Computed values

Q: What does optB86b-vdW give for Cs2LiAlAs2 (space group P-4m2)?
A: The calculated density is 4.47 g/cc and the energy above the convex hull of competing phases is 58 meV/atom.

Task: estimate the r2SCAN result for a (100)-oriented surface of Er-Sc-Ni compound ErScNi (space group No. 6) (spin polarization neglected).
Answer: surface formation energy 1.33 J/m²

Q: What does r2SCAN give for the Ni-Ir-Zn compound Ni₂Ir₃Zn₃ (space group No. 123)?
A: The calculated density is 14.46 g/cc, the energy above the convex hull of competing phases is 38 meV/atom, the cohesion energy is 4.54 eV per atom and the DOS at E_F is 0.56 per eV per atom.

Q: What does r2SCAN give for interstitial He in BaHf6N9 (space group P-31m)?
A: The binding energy of an extra helium atom to the host lattice is -0.05 eV, the change in cell volume induced by one extra helium atom is 0.8 Å^3 and the Δμ_tot of the cell upon incorporation of a single He atom is 0.00 Bohr magnetons.

Q: What does HSE06+D3 give for SbSiTe₃ (space group No. 148)?
A: The ΔE_f is -0.12 eV per atom.

Q: What does r2SCAN give for the (111) surface of Na14Li (space group P42/mnm)?
A: The surface formation energy is 0.25 J/m².

Q: What does r2SCAN give for the Ti-Cu-Au compound Ti₄CuAu₃ (space group No. 99)?
A: The calculated density is 10.86 g/cc, the energy above the convex hull of competing phases is 11 meV/atom, the cohesion energy is 4.50 eV per atom and the DOS at E_F is 0.51 per eV per atom.

Task: estimate the HSE06 result for Si3Se2S4 (space group Ibam).
Answer: computed E_g 3.09 eV